First-principles data

[GFN1-xTB (tight binding)] cubic BAs [F-43m, No. 216], -2.4% biaxial strain parallel to (001): lowest q = 0 optical phonon frequency ν_opt (minus sign if imaginary) = 733.1 cm-1
[SevenNet-l3i5 (machine-learned potential)] Ag₂CdPb [Pmm2, No. 25]: lowest q = 0 optical phonon frequency ν_opt (minus sign if imaginary) = 40.09 cm-1
[r²SCAN] CaMgSi [Pnma, No. 62], +2.4% strain applied along the [001] axis: lowest q = 0 optical phonon frequency ν_opt (minus sign if imaginary) = 126.6 cm-1
[LDA] Heusler TiFe₂Sn [Fm-3m, No. 225], -1.5% biaxial strain parallel to (001): lowest q = 0 optical phonon frequency ν_opt (minus sign if imaginary) = 232.3 cm-1
[PET-MAD-S 1.6 (machine-learned potential)] MoAs [I4₁md, No. 109]: lowest q = 0 optical phonon frequency ν_opt (minus sign if imaginary) = 123.9 cm-1
[PET-OMat-S (machine-learned potential)] ilmenite-type ZnSnO3 [R-3], +1% biaxial strain in the (0001) plane: lowest q = 0 optical phonon frequency ν_opt (minus sign if imaginary) = 108.0 cm-1
[LDA] B2 MgSc [Pm-3m, No. 221], +2% strain applied along the [110] axis: lowest q = 0 optical phonon frequency ν_opt (minus sign if imaginary) = 271.6 cm-1
[PET-MAD-S 1.6 (machine-learned potential)] Ti₂MoCN₂ [P3m1, No. 156]: lowest q = 0 optical phonon frequency ν_opt (minus sign if imaginary) = 112.7 cm-1
[PET-MAD-S 1.6 (machine-learned potential)] Li₂O [Fm-3m, No. 225], -1% biaxial strain parallel to (111): lowest q = 0 optical phonon frequency ν_opt (minus sign if imaginary) = 458.5 cm-1
[EAM (force field)] TiTaCoAl5 [P4/mmm]: lowest q = 0 optical phonon frequency ν_opt (minus sign if imaginary) = 82.74 cm-1
[PET-OMat-S (machine-learned potential)] CaMgAsCl [Pmm2, No. 25]: lowest q = 0 optical phonon frequency ν_opt (minus sign if imaginary) = 64.68 cm-1
[GFN1-xTB (tight binding)] Si₄Ge₅C [R3m, No. 160]: lowest q = 0 optical phonon frequency ν_opt (minus sign if imaginary) = 44.36 cm-1
[MACE-MPA-0 (machine-learned potential)] InScSe₃ [P6₃/mmc, No. 194]: lowest q = 0 optical phonon frequency ν_opt (minus sign if imaginary) = 31.50 cm-1
[revPBE] RuCoAl₂ [P4/mmm, No. 123]: lowest q = 0 optical phonon frequency ν_opt (minus sign if imaginary) = 174.2 cm-1
[PET-OMat-S (machine-learned potential)] pyrite-type IrO₂, +1% biaxial strain parallel to (111): lowest q = 0 optical phonon frequency ν_opt (minus sign if imaginary) = 181.4 cm-1
[PET-MAD-S 1.6 (machine-learned potential)] Nb₂Ti₆Si₇Ge [Pmmm, No. 47]: lowest q = 0 optical phonon frequency ν_opt (minus sign if imaginary) = -76.58 cm-1
[MACE-MPA-0 (machine-learned potential)] YLuAl₂O₆ [R3, No. 146]: lowest q = 0 optical phonon frequency ν_opt (minus sign if imaginary) = 83.84 cm-1
[SevenNet-0+D3(BJ) (machine-learned potential)] GaS [R-3m, No. 166], -2.4% biaxial strain parallel to (0001): lowest q = 0 optical phonon frequency ν_opt (minus sign if imaginary) = 55.32 cm-1
[GGA-PBE] TiCo₂Bi [Fm-3m, No. 225]: lowest q = 0 optical phonon frequency ν_opt (minus sign if imaginary) = 80.48 cm-1
[GGA-PBE] AgFeC₂O₆ [R-3, No. 148], -2% strain applied along the [0001] axis (remark: not the ground state): lowest q = 0 optical phonon frequency ν_opt (minus sign if imaginary) = 97.60 cm-1
[GGA-PBEsol] Pb3SeTe2 [P-3m1]: lowest q = 0 optical phonon frequency ν_opt (minus sign if imaginary) = 45.23 cm-1
[GGA-PBEsol] fluorite CaF₂: lowest q = 0 optical phonon frequency ν_opt (minus sign if imaginary) = 250.9 cm-1, mean clamped-ion dielectric constant = 2.318 [expt.: electronic permittivity = 2.05]
[PET-OMat-S (machine-learned potential)] rutile NbO₂: lowest q = 0 optical phonon frequency ν_opt (minus sign if imaginary) = 97.42 cm-1
[GFN1-xTB (tight binding)] GeSi₅ [I-4m2, No. 119]: lowest q = 0 optical phonon frequency ν_opt (minus sign if imaginary) = 95.87 cm-1
[GFN1-xTB (tight binding)] SnSi5 [Imm2], -3% biaxial strain in the (001) plane: lowest q = 0 optical phonon frequency ν_opt (minus sign if imaginary) = 68.04 cm-1
[r²SCAN] In₃PAs₂ [Pmm2, No. 25], biaxially strained by +2% in the (001) plane, cell otherwise fixed: lowest q = 0 optical phonon frequency ν_opt (minus sign if imaginary) = 44.16 cm-1
[GGA-PBE] NiCu2Zn [P4/mmm], -3% uniaxial strain along [001]: lowest q = 0 optical phonon frequency ν_opt (minus sign if imaginary) = 157.6 cm-1
[MACE-MPA-0 (machine-learned potential)] KCo2Al9 [P6/mmm]: lowest q = 0 optical phonon frequency ν_opt (minus sign if imaginary) = 96.89 cm-1
[GGA-PBE] Ti2SiGe [P2/m], +3% biaxial strain in the (001) plane: lowest q = 0 optical phonon frequency ν_opt (minus sign if imaginary) = 56.03 cm-1
[PET-OMAD-S (machine-learned potential)] Al₃AsSb₂ [Imm2, No. 44], in the unit cell of Ga₃AsSb₂: lowest q = 0 optical phonon frequency ν_opt (minus sign if imaginary) = 61.81 cm-1
[PET-OMat-S+D3(BJ) (machine-learned potential)] BiSbSe₃ [Cm, No. 8]: lowest q = 0 optical phonon frequency ν_opt (minus sign if imaginary) = 46.71 cm-1
[GGA-PBE] B₂NP [P-4m2, No. 115]: lowest q = 0 optical phonon frequency ν_opt (minus sign if imaginary) = 412.4 cm-1